{"formula": "Sr2YUO6", "sg": "P21/c", "xc": "r2SCAN+U", "formation energy relative to the convex hull [meV atom⁻¹]": 0.0, "mass density [g/cm³]": 6.47}
{"formula": "Dy2ZnS4", "sg": "Pnma", "xc": "r²SCAN", "V_zz at the Zn nucleus [×10²¹ V/m²]": -1.50, "Zn quadrupolar asymmetry parameter η_Q": 0.76, "unsigned quadrupole coupling constant (QCC) of Zn [MHz]": 4.42, "maximum zinc nuclear quadrupole resonance (NQR) frequency [MHz]": 1.22}
{"formula": "Zr5TaGe4", "sg": "P4/m", "xc": "r²SCAN", "product of resistivity and electron mean free path along the least favourable axis [×10⁻¹⁶ Ω m²]": 16.6}
{"formula": "Sc3Rh2Ga4", "sg": "C2/m", "xc": "r²SCAN", "absorption cross section per particle volume (C_abs/V) for a small sphere immersed in water, 400 to 700 nm [μm²/μm³]": 15, "absorption cross section per particle volume (C_abs/V) for a small sphere immersed in water, 700 to 1350 nm [μm²/μm³]": 5.8}
{"formula": "CoNi14Al", "sg": "Amm2", "xc": "r2SCAN + SOC", "m_orb(Co) for M ∥ b [Bohr magnetons]": 0.074, "Co orbital moment for magnetization along the c axis [Bohr magnetons]": 0.067}
{"formula": "Er3Cu3Sb4", "sg": "I-43d", "xc": "r²SCAN", "average volume per atom [A^3/atom]": 21.4}
{"formula": "Ba2Pt4AgAs3", "sg": "P-4m2", "xc": "r²SCAN", "reflectance at a wavelength of 450 nm [%]": 40, "reflectance at a wavelength of 550 nm [%]": 49, "reflectance at a wavelength of 633 nm [%]": 47, "reflectance at a wavelength of 650 nm [%]": 47}
{"formula": "Cs2La2Ti3O10", "sg": "Fmm2", "xc": "r2SCAN shifted to the HSE06 gap", "long-wavelength index of refraction": 2.11, "ε_∞": 4.45, "n(589 nm)": 2.17, "zero-frequency electronic birefringence Δn(0)": 0.050, "birefringence value (Δn) at λ = 589 nm": 0.050, "Abbe number V_d": 27}
{"formula": "CsLiHfS3", "sg": "Cmcm", "xc": "r²SCAN", "formation energy relative to the convex hull [meV atom⁻¹]": 14, "E_coh per atom [eV atom⁻¹]": 4.65, "mass density [g/cm³]": 4.73, "heat of formation with spin-orbit effects included [eV atom⁻¹]": -1.738}
{"formula": "Sc5ZnAl4", "sg": "P4/mmm", "xc": "r²SCAN", "average volume per atom [A^3/atom]": 19.0}
{"formula": "RbTlZrS3", "sg": "P21/m", "xc": "HSE06", "calculated E_gap [eV]": 1.93}
{"formula": "monoclinic CoSb2", "xc": "r²SCAN", "plasma frequency [eV]": 0.97, "√⟨v_F²⟩ [×10⁵ m/s]": 2.62, "λ × ρ_0 [×10⁻¹⁶ Ω m²]": 153, "smallest principal plasma frequency [eV]": 0.82, "plasma frequency along the direction where it is highest [eV]": 1.18, "best-axis ρλ [×10⁻¹⁶ Ω m²]": 113}